Calculated properties

| formula | space group | system | theory | result |
|---|---|---|---|---|
| hexagonal Mg<sub>2</sub>PtSi (11-20) surface | P6<sub>3</sub>/mmc | - | RPBE | ΔE_H (RPBE) -0.13 eV |
| cubic CoNiGa<sub>2</sub> (210) surface | Fm-3m | - | RPBE | ΔE_H (RPBE) -0.36 eV; ΔE_S (RPBE) -1.20 eV; RPBE adsorption energy difference E<sub>ads</sub>(H) − E<sub>ads</sub>(S) 0.84 eV |
| MgNbN2 | R-3m | (10-14) surface | RPBE | ΔE_H (RPBE) 0.18 eV |
| (001) Ni2NdGeSi surface | #107 | - | RPBE | ΔE_H (RPBE) -0.05 eV; ΔE_N (RPBE) -0.81 eV; RPBE adsorption energy difference E<sub>ads</sub>(H) − E<sub>ads</sub>(N) 0.76 eV |
| hexagonal FeNiP (11-21) surface | P-62m | - | RPBE | ΔE_H (RPBE) -0.44 eV |
| trigonal Ru<sub>2</sub>IrP<sub>2</sub> (0001) surface | P-3m1 | - | RPBE | ΔE_H (RPBE) -0.32 eV; ΔE_S (RPBE) -0.79 eV; RPBE adsorption energy difference E<sub>ads</sub>(H) − E<sub>ads</sub>(S) 0.46 eV |
| β-MoB (111) surface | Cmcm | - | RPBE | ΔE_H (RPBE) -0.21 eV |
| orthorhombic Mg<sub>4</sub>Rh<sub>3</sub>PtGa (001) surface | Amm2 | - | RPBE | ΔE_H (RPBE) -0.10 eV; DFT-RPBE CO adsorption energy -0.35 eV; DFT-RPBE adsorption energy of atomic hydrogen minus that of CO 0.25 eV |
| La2Rh2InSnGe2 | Immm | (001) surface | RPBE | ΔE_H (RPBE) -0.04 eV; DFT-RPBE CH<sub>3</sub> adsorption energy 0.87 eV; DFT-RPBE adsorption energy of atomic hydrogen minus that of CH<sub>3</sub> -0.91 eV |
| tetragonal LaCo<sub>2</sub>As<sub>2</sub> (001) surface | I4/mmm | - | RPBE | ΔE_H (RPBE) -0.30 eV; ΔE_N (RPBE) -0.03 eV; RPBE adsorption energy difference E<sub>ads</sub>(H) − E<sub>ads</sub>(N) -0.26 eV |
| tetragonal NiRh<sub>3</sub>As<sub>2</sub> (111) surface | P-4m2 | - | RPBE | ΔE_H (RPBE) -0.60 eV; DFT-RPBE CH<sub>3</sub> adsorption energy 0.71 eV; DFT-RPBE adsorption energy of atomic hydrogen minus that of CH<sub>3</sub> -1.32 eV |
| cubic MgCu<sub>4</sub>In (100) surface | F-43m | - | RPBE | ΔE_H (RPBE) -0.18 eV; DFT-RPBE CH<sub>3</sub> adsorption energy 0.99 eV; DFT-RPBE adsorption energy of atomic hydrogen minus that of CH<sub>3</sub> -1.17 eV |
| rhombohedral Mg<sub>2</sub>Pt<sub>3</sub>Ge (0001) surface | R-3m | - | RPBE | ΔE_H (RPBE) -0.04 eV; DFT-RPBE CH<sub>3</sub> adsorption energy 0.93 eV; DFT-RPBE adsorption energy of atomic hydrogen minus that of CH<sub>3</sub> -0.98 eV |
| Ac2BiTe | I41/amd | (001) surface | RPBE | ΔE_H (RPBE) 0.22 eV; DFT-RPBE CO adsorption energy -0.43 eV; DFT-RPBE adsorption energy of atomic hydrogen minus that of CO 0.64 eV |
| FeCoGeAs | P21/c | (100) surface | RPBE | ΔE_H (RPBE) -0.11 eV; ΔE_O (RPBE) 0.79 eV; RPBE adsorption energy difference E<sub>ads</sub>(H) − E<sub>ads</sub>(O) -0.89 eV |
| Cu6GaAl | Fm-3m | (111) surface | RPBE | ΔE_H (RPBE) -0.08 eV; DFT-RPBE CH<sub>3</sub> adsorption energy 1.07 eV; DFT-RPBE adsorption energy of atomic hydrogen minus that of CH<sub>3</sub> -1.16 eV |